First-principles data

formula; space group; system; method; calculated band-gap energy [eV]
Hf2NZr; Cmmm; -; HSE06; 0.00
Pd6SSe; Amm2; 1:1 superlattice; HISS; 0.00
Al3Pt3Ti2; R-3m; 1:1 superlattice; HSEsol; 0.00
Bi2O8TaV; P2/c; 2:2 superlattice; r2SCAN; 2.89
LaLuO8V2; P2/c; 2:2 superlattice; PBEsol; 2.91
2H-CrS2; -; -; HSE06+D3(BJ); 1.10
Cu5RhTa2; Amm2; -; HSE06; 0.00
GeZrO3; R3m; -; ωB97X; 9.40
Al3CuTi2; P-6m2; -; PBEsol; 0.00
Co8Cu2NbTa; P-4m2; 1:1 superlattice; LDA; 0.00
CuHfPd2; P4/mmm; -; HSE06; 0.00
Sc2C3N6; C2/m; -; TPSS; 1.92